{"compound": "TaRh", "space_group": "P4/nmm, No. 129", "method": "GGA-PBEsol", "bulk modulus [GPa]": 236}
{"compound": "Ta2GaGe", "space_group": "P63/mmc", "method": "PET-OMat-S (machine-learned potential)", "bulk modulus [GPa]": 141}